First-principles data

Within DFT-HSE06, Cd₂GeSe₄ in I4̄2m is found to have an energy of formation of -0.57 eV per atom. Na2InBiCl6 in R3 was studied in rSCAN (remark: doubtful: it includes the strain energy of another functional's geometry), where its energy of formation equals -1.48 eV per atom. LaZnGeI in R3̄m was studied in rev-vdW-DF2, where its energy of formation equals -1.00 eV per atom. W₂CoNi₄Cu in P4/mmm was studied in SevenNet-0 (machine-learned potential), where its energy of formation equals -0.04 eV per atom. Within vdW-DF-cx, LaAu₃Al₂ in P6/mmm is found to have an energy of formation of -0.59 eV per atom. Within DFT-r2SCAN, Ga₂TeSe in P3̄m1 (remark: doubtful: it includes the strain energy of another functional's geometry) is found to have an energy of formation of -0.54 eV per atom. ZnPtSn in F4̄3m was studied in SCAN+rVV10, where its energy of formation equals -0.57 eV per atom. Within r2SCAN+D3(BJ), C₁₈H₂₂P₂O₄ in P1̄ is found to have an energy of formation of -0.25 eV per atom. Within DFT-PBEsol, Hg₃CdS₂Se₂ in R3̄m is found to have an energy of formation of -0.18 eV per atom. Zn₂Al₂N₂SO in Pm was studied in DFT-HSE06 (remark: doubtful: it includes the strain energy of another functional's geometry), where its energy of formation equals -1.18 eV per atom. Pt₅CuP in P4/mmm was studied in DFT (LDA), where its energy of formation equals -0.22 eV per atom. LaCuGe in P6₃/mmc was studied in DFT-r2SCAN, where its energy of formation equals -0.76 eV per atom. Pt₂NiAl₃ in P4/mmm was studied in DFT-PBEsol, where its energy of formation equals -0.85 eV per atom. ScRh₄Ga₃ in Pmmm was studied in DFT-PBEsol, where its energy of formation equals -0.85 eV per atom. HfZrTiO₆ in P3m1 was studied in DFT-PBEsol, where its energy of formation equals -3.34 eV per atom. Within DFT (LDA), C₇H₄Br₂S in P2₁/m (remark: doubtful: it includes the strain energy of another functional's geometry) is found to have an energy of formation of 0.10 eV per atom.